{"formula": "In2GaPAs2", "sg": "P1", "case": "neutral vacant Ga site, 36-site supercell", "xc": "r²SCAN", "average outward displacement of the defect's nearest neighbors [Å]": -0.196, "maximum atomic displacement in the host lattice [Å]": 0.265}
{"formula": "Zr2TiRh3", "sg": "Immm", "case": "neutral Rh on the Zr site, 36-site supercell", "xc": "r²SCAN", "average outward displacement of the defect's nearest neighbors [Å]": -0.025, "maximum atomic displacement in the host lattice [Å]": 0.154}
{"formula": "Y3Au7Ga4", "sg": "P-1", "case": "neutral vacant Y site (site 1 of 2), 28-site supercell", "xc": "r²SCAN", "average outward displacement of the defect's nearest neighbors [Å]": -0.013, "maximum atomic displacement in the host lattice [Å]": 0.217}
{"formula": "MnSn2SbO8", "sg": "Cmmm", "case": "neutral vacant O site (next to 1 Mn, 1 Sb and 1 Sn), 24-site supercell", "xc": "r²SCAN", "average outward displacement of the defect's nearest neighbors [Å]": 0.007, "maximum atomic displacement in the host lattice [Å]": 0.393}